Task: estimate the HSE06 result for 3C-AlN.
Answer: theoretical energy gap 4.55 eV
In experiments on it, the band gap is 5.4 eV (zincblende, indirect).

Q: What does HSE06 give for Cs2TeS4 in C2/m, No. 12?
A: The theoretical energy gap is 2.18 eV.

Task: estimate the HSE06 result for HgTeO3 in P-1, No. 2.
Answer: theoretical energy gap 3.56 eV

Q: What does revTPSS give for C14 MgIr2?
A: The theoretical energy gap is 0.00 eV.

Q: What does HSE06 give for SrCa4O5 in C2/m?
A: The theoretical energy gap is 5.16 eV.

Q: What does HSE06 give for GaAlAsP in R3m, No. 160?
A: The theoretical energy gap is 2.10 eV.

Q: What does r2SCAN+U give for NiPtF6 in R-3, No. 148?
A: The theoretical energy gap is 2.78 eV.

Task: estimate the HSE06 result for NaLaMgH6 in P3, No. 143.
Answer: theoretical energy gap 4.12 eV